| formula | space group | system | method | remark | highest phonon wavenumber at q = 0 (without LO–TO splitting) [cm^-1] |
|---|---|---|---|---|---|
| Si2CO6 | C2, monoclinic | - | GGA-PBEsol | without LO-TO splitting | 1166 |
| PdAu4 | Immm | - | PET-OMAD-S (machine-learned potential) | without LO-TO splitting | 167 |
| TiZr3Pt4 | Pmmm | - | EAM (force field) | without LO-TO splitting | 206 |
| BiNb2O6 | C2/m, monoclinic | - | MACE-MPA-0 (machine-learned potential) | without LO-TO splitting | 623 |
| In2CuAu2Ni | P3m1, trigonal | - | PET-OMat-S (machine-learned potential) | without LO-TO splitting | 162 |
| Cd2ZrSb | I-4m2, tetragonal | - | GGA-PBEsol | without LO-TO splitting | 168 |
| Bi2LuY | P4/mmm, tetragonal | - | HSE | without LO-TO splitting | 151 |
| SrH2F4 | Fddd, orthorhombic | - | GGA-PBEsol | without LO-TO splitting | 1716 |
| Hg3Sn3S2Te4 | Pm, monoclinic | - | MACE-MPA-0 (machine-learned potential) | without LO-TO splitting | 199 |
| TaNbC2 | P-6m2 | at 10 GPa | GGA-PBEsol | without LO-TO splitting | 775 |
| AgCo3Fe | Cmcm, orthorhombic | - | PET-OMat-S (machine-learned potential) | without LO-TO splitting | 259 |
| Ga4AlNSb4 | R3m, rhombohedral | - | PET-OMAD-S (machine-learned potential) | without LO-TO splitting | 572 |
| ordered Hg0.75Zn0.25S0.5Te0.5 | P3m1, trigonal | - | Stillinger-Weber (force field) | without LO-TO splitting | 396 |
| GeTe5 | Cmcm, orthorhombic | - | rVV10 | without LO-TO splitting | 143 |
| Cu2AgAsSe4 | P-42m, tetragonal | - | GGA-PBEsol | without LO-TO splitting | 202 |
| ordered BaIrAl3.5Ga0.5 | P2/m, monoclinic | - | GGA-PBEsol | without LO-TO splitting | 474 |
| Pd7Al | P-1 | - | GFN1-xTB (tight binding) | without LO-TO splitting | 201 |
| Pd6Te | R-3m, rhombohedral | - | GGA-PBEsol | without LO-TO splitting | 214 |
| SnSc2YC | P4/mmm, tetragonal | - | MACE-MPA-0 (machine-learned potential) | without LO-TO splitting | 377 |
| CsBrF2 | R-3m, rhombohedral | - | r²SCAN | without LO-TO splitting | 452 |
| C6Al2Cl10N2S4 | P-1, triclinic | - | rVV10 | without LO-TO splitting | 1488 |
| Al8RhTa2Ti | Pmm2, orthorhombic | - | PET-OMat-S (machine-learned potential) | without LO-TO splitting | 359 |
| Sc4AlSiNO8 | P21/c | - | r²SCAN | without LO-TO splitting | 1059 |
| ordered Cs0.5Rb0.5Br0.5I0.5 | P4/mmm, tetragonal | -1% uniaxial strain along [100] | GGA-PBEsol | without LO-TO splitting | 86 |